At the DFT-PBEsol level, θ-aluminum oxide shows a wavenumber of the lowest-lying optical phonon at the Brillouin zone centre (negative if imaginary) of 185.7 cm⁻¹, a mean clamped-ion dielectric constant of 3.191 and a directionally averaged long-wavelength refractive index of 1.786. In the lab, Al2O3 (phase not stated) shows a refractive index of 1.76 (mean index). In the lab, Al2O3 (sapphire, R-3c) shows an electronic permittivity of 3.071 (single crystal, extrapolated from visible refractive index, refractive index dispersion). At the HSE06@PBE level, lithium niobate [Pna2_1] (biaxial ε_∥ = +2.4%, (001) plane) shows a calculated bandgap of 4.68 eV. In the lab, unstrained LiNbO3 (trigonal, R3c) shows a band gap of 4.2 eV (single crystal). At the DFT-PBEsol level, monoclinic tungsten(VI) oxide [P2_1/c] (+3.6% shear, axes [010] and [100]) (remark: doubtful: the cells may differ in a second way, such as a distortion that only some of them made, so their differences needn't come from the stated change) shows a calculated bandgap of 1.43 eV. When unstrained WO3 (P21/c) is measured, the band gap is 2.6 eV (bulk). According to DFT-HSE06, a sheet of Ge4P2BrCl (+6% uniaxial strain in its plane, at right angles to a shortest lattice vector) has a calculated bandgap of 1.60 eV. At the DFT-PBEsol level, ordered Sn0.25Si0.25Ge0.5 [Pm] (uniaxial [001] strain of -1%) shows a largest Sn–ligand distance in the first coordination shell of 2.654 angstrom and an avg. transverse strain ε_T of 0.203 %. At the RPBE level, LaScFe4 [F-43m] (+3% uniaxial strain along [001]) shows a net magnetic moment μ of 1.26 μ_B/atom. According to DFT-PBEsol, Ti2IrNiSi4 [Pm] has a mass density of 7.042 g/cm3, a mean NN distance of 2.389 angstrom, a cell length a of 4.639 angstrom, a unit cell dimension b of 3.755 angstrom, a c of 6.216 angstrom and a β (conventional cell) of 91.89 deg. At the PW91 level, silicon carbide [C2/c] (remark: doubtful: it includes the strain energy of another functional's geometry) shows a formation enthalpy of 0.45 eV atom⁻¹. In experiments on SiC (phase not stated), the formation enthalpy is -65.3 kJ/mol (298 K). At the DFT-PBEsol level, ordered Hf0.5Zr0.5SiO4 [I-4m2] (at 5 gigapascals) shows a volume change of -2.100 %. According to DFT-PBEsol, Mg2HgZnO4 [P4/mmm] (+1% biaxial strain in the (100) plane) has a near-Fermi-level density of states (DOS, window half-width ≈ 0.2 eV) of 0.098 states/eV per atom, a total energy per atom referenced to zero strain of 0.601 meV per atom and a ⟨σ_∥⟩ (tension positive) of 1.256 GPa. According to WC, RbCdF3 [Pm-3m] (-2.25% biaxial strain in the (110) plane, other dimensions held) has an electron band mass of 0.42 m_e. According to PET-OMAD-S+D3(BJ) (machine-learned potential), GaAl2NP2 [P3m1] has a wavenumber of the lowest-lying optical phonon at the Brillouin zone centre (negative if imaginary) of 78.00 cm⁻¹. At the HSE06@PBE level, alpha-quartz GeO2 [P3221] (+2% biaxial strain in the (10-10) plane, other dimensions held) shows a calculated bandgap of 4.95 eV. Measurements on unstrained GeO2 (hexagonal, quartz type, P3121) find a band gap of 6.6 eV. According to DFT-r2SCAN, Ge7Si [P3m1] has a volume per atom of 22.5 Å³/atom. At the PBE+D3(BJ) level, ordered Cd0.5Hg0.5Br2 [C2/m] (at the lattice parameters of CdHgCl4) shows an electron band mass of 0.23 m_e. At the DFT-PBE level, GaAgK2H6 [Fm-3m] (at 3 gigapascals) shows a volume per atom of 11.7 Å³/atom.